MoCoS₂Se₂ (Cm, monoclinic) by LDA => mean density of states in a window of roughly ±0.2 eV centred on EF 0.623 states/eV per atom
Hf2HF (P-4m2), at 6 GPa by GGA-PBEsol => mean density of states in a window of roughly ±0.2 eV centred on EF 0.484 states/eV per atom, average vF 3.366 10⁵ m/s
Sr2TiNbO6 (P4/mmm), +1.6% biaxial strain in the (110) plane by GGA-PBE => mean density of states in a window of roughly ±0.2 eV centred on EF 0.217 states/eV per atom
MnTiBa₂O₆ (P4/mmm, tetragonal) by GGA-PBE (remark: not the ground state; doubtful) => mean density of states in a window of roughly ±0.2 eV centred on EF 0.179 states/eV per atom, spin polarization around the Fermi energy 77.12 %
Zr₄CN₃ (Pm-3m, cubic), +2.4% biaxial (001) strain at constant perpendicular cell length by GGA-PBE => mean density of states in a window of roughly ±0.2 eV centred on EF 0.304 states/eV per atom
PdNiSi2 (P21/m), +1.5% biaxial strain in the (001) plane, other dimensions held by PW91 => mean density of states in a window of roughly ±0.2 eV centred on EF 0.331 states/eV per atom, strain energy per atom 6.432 meV per atom, mean in-plane stress (negative in compression) 4.910 GPa
gamma-ZrH (P4₂/mmc, tetragonal), under 12 GPa pressure by GGA-PBEsol => mean density of states in a window of roughly ±0.2 eV centred on EF 0.497 states/eV per atom, average vF 3.988 10⁵ m/s
rock-salt YS (Fm-3m, cubic), under 0.5 GPa pressure by GGA-PBE => mean density of states in a window of roughly ±0.2 eV centred on EF 0.457 states/eV per atom, average vF 8.685 10⁵ m/s